BaCaHgBi2 (Cmc21); GGA-PBEsol; lowest optical phonon at the zone centre (negative if imaginary) 30.46 cm⁻¹
Sc₃Zn₇Ga₂ (C2/m, monoclinic); GGA-PBEsol; lowest optical phonon at the zone centre (negative if imaginary) 78.95 cm⁻¹
TiFe₂Co₅ (I4/mmm, tetragonal); GGA-PBEsol; lowest optical phonon at the zone centre (negative if imaginary) 173.1 cm⁻¹
Ca₂AuGa (P4/mmm, tetragonal); GGA-PBEsol; lowest optical phonon at the zone centre (negative if imaginary) 73.50 cm⁻¹
FeNi2 (I4/mmm); PET-OMat-S (machine-learned potential); lowest optical phonon at the zone centre (negative if imaginary) 174.5 cm⁻¹
Cs2SCl4Br2 (I4/mmm); GGA-PBEsol; lowest optical phonon at the zone centre (negative if imaginary) 43.66 cm⁻¹; mean electronic relative permittivity 3.944; long-wavelength refractive index (mean over directions) 1.986; birefringence (extraordinary less ordinary index) 0.123
Ta₅Pt (Cmmm, orthorhombic); MACE-MPA-0 (machine-learned potential); lowest optical phonon at the zone centre (negative if imaginary) 73.08 cm⁻¹
Ti4CO5 (C2/m); GGA-PBEsol; lowest optical phonon at the zone centre (negative if imaginary) 113.8 cm⁻¹
Fe₂Ni (Pnma, orthorhombic); PET-OMat-S (machine-learned potential); lowest optical phonon at the zone centre (negative if imaginary) 96.08 cm⁻¹
NbVO5 (P4/nmm); SevenNet-l3i5+D3(BJ) (machine-learned potential); lowest optical phonon at the zone centre (negative if imaginary) -41.34 cm⁻¹
Ti4MoCo3 (P4/mmm); GGA-PBEsol; lowest optical phonon at the zone centre (negative if imaginary) 74.14 cm⁻¹
IrPtTe6 (R-3); GGA-PBEsol; lowest optical phonon at the zone centre (negative if imaginary) 62.48 cm⁻¹
SrCu₂Sn (P6₃/mmc, hexagonal); r²SCAN; lowest optical phonon at the zone centre (negative if imaginary) 41.69 cm⁻¹
Nb7Mo (I4/mmm); GGA-PBEsol; lowest optical phonon at the zone centre (negative if imaginary) 112.0 cm⁻¹
Au₂InSn (Pmmn, orthorhombic); GGA-PBEsol; lowest optical phonon at the zone centre (negative if imaginary) 31.93 cm⁻¹
NbAu2Zn3 (P4/mmm); GGA-PBEsol; lowest optical phonon at the zone centre (negative if imaginary) 48.72 cm⁻¹
Th₂Pd₂In (P4/mbm, tetragonal); PET-MAD-S 1.6 (machine-learned potential); lowest optical phonon at the zone centre (negative if imaginary) 59.77 cm⁻¹
Ti₄Al₃ (P6₃/m, hexagonal); GGA-PBEsol; lowest optical phonon at the zone centre (negative if imaginary) 151.2 cm⁻¹
Pt4Cu3Sn (I4/mmm); SevenNet-0 (machine-learned potential); lowest optical phonon at the zone centre (negative if imaginary) 62.20 cm⁻¹
ZrIrAs (P-62m, hexagonal); GGA-PBEsol; lowest optical phonon at the zone centre (negative if imaginary) 55.93 cm⁻¹
Ta₂Ru₃Al (P4/mmm, tetragonal); GGA-PBEsol; lowest optical phonon at the zone centre (negative if imaginary) 86.91 cm⁻¹
CoAsO₄ (C2/m, monoclinic); PET-OMAD-S+D3(BJ) (machine-learned potential); lowest optical phonon at the zone centre (negative if imaginary) 217.9 cm⁻¹
SrCa₂Cu₉ (C2/m, monoclinic); GGA-PBEsol (remark: doubtful: it relaxed to a cell whose proportions differ from the given one's by over 8%); lowest optical phonon at the zone centre (negative if imaginary) 86.73 cm⁻¹
SrMg2SnSi (I4mm); LDA; lowest optical phonon at the zone centre (negative if imaginary) 68.78 cm⁻¹
V₅Al₃ (I-4m2, tetragonal); GGA-PBEsol; lowest optical phonon at the zone centre (negative if imaginary) 156.3 cm⁻¹
ScTiNi (P-62m); SevenNet-0 (machine-learned potential); lowest optical phonon at the zone centre (negative if imaginary) 70.43 cm⁻¹
Sn₂PtS₅Se (Cm, monoclinic); PET-MAD-S 1.6+D3(BJ) (machine-learned potential); lowest optical phonon at the zone centre (negative if imaginary) 65.78 cm⁻¹
YPd₂Sn (P6₃/mmc, hexagonal); GGA-PBEsol; lowest optical phonon at the zone centre (negative if imaginary) 65.71 cm⁻¹
Mn4CuAl5 (P4/mmm); r²SCAN; lowest optical phonon at the zone centre (negative if imaginary) 86.27 cm⁻¹
CoPt₂Ni (R-3m, rhombohedral); GGA-PBEsol; lowest optical phonon at the zone centre (negative if imaginary) 63.19 cm⁻¹
ordered Ba₀.₅Ca₁.₅Ge (Pmc2₁, orthorhombic); SevenNet-l3i5 (machine-learned potential); lowest optical phonon at the zone centre (negative if imaginary) 50.11 cm⁻¹
ZrTiPd (P4/mmm); EAM (force field) (remark: doubtful: it relaxed to a cell whose proportions differ from the given one's by over 8%); lowest optical phonon at the zone centre (negative if imaginary) 90.72 cm⁻¹